Computed values

Compound & System & Functional & Length of lattice vector a [Å] & c [Å] & Mean dopant–neighbour distance over the 8 closest atoms [Å] & Volume change per atom [%] \\
\hline
alpha-Pt$_{2}$Si & Mg$_{Si}$, substitution level 1/8 & r²SCAN & 4.038 & 5.711 & 2.552 & 0.493 \\